Calculated properties

Compound & Space group & Theory & Largest single-site spin moment (m$_{max}$) [μ_B] \\
\hline
Sr2FeAs2O6 & C2/m & DFT-r2SCAN & 3.488 \\